DFT results

| crystal | space group | case | theory | remark | result |
|---|---|---|---|---|---|
| NbTe3 | P21/m | - | MACE-MPA-0 (machine-learned potential) | doubtful: it includes the strain energy of another functional's geometry | E_form -0.34 eV/atom |
| ZrNb₂N | P4/nmm | - | r2SCAN | - | elastic constant C33 332.8 GPa; elastic constant C44 53.21 GPa; Poisson's ratio (Voigt–Reuss–Hill average) 0.346; aggregate compressional wave velocity VP 6.070 km s⁻¹; polycrystalline transverse sound velocity 2.946 km s⁻¹; Debye temperature from elastic constants 396.3 K |
| HfMo₂Se₂Te₄ | P3m1 | cell parameters taken from TiMo₂Se₂Te₄ | r2SCAN+rVV10 | - | mean distance to the closest neighbouring atom 2.693 Å; average distance from the Hf site to its 6 nearest neighbors 2.649 Å |
| PtNi₃SiGe | P-6m2 | - | r2SCAN | - | density ρ 10.56 g/cm³; mean distance to the closest neighbouring atom 2.372 Å; cell parameter a 4.073 Å; lattice constant c 5.167 Å; average distance from the Pt site to its 11 nearest neighbors 2.597 Å |
| Nb₁₅Sn | Pm-3m | - | MACE-MPA-0 (machine-learned potential) | - | minimum optical phonon frequency ω_min at the Γ point (imaginary modes negative) 102.5 cm^-1 |
| Li3CuCl4 | R3m | - | WC | - | elastic constant C13 24.71 GPa; elastic constant C33 46.34 GPa; elastic constant C44 5.31 GPa; Poisson's ratio (Voigt–Reuss–Hill average) 0.404; aggregate compressional wave velocity VP 4.257 km s⁻¹; polycrystalline transverse sound velocity 1.709 km s⁻¹ |
| BaCeFe₂O₆ | P4/mmm | - | optB86b-vdW+SOC | - | theoretical band gap 0.00 eV |
| Tl₂CaPbBr₆ | Fm-3m | - | PBEsol | - | volume 37.1 Å3/atom |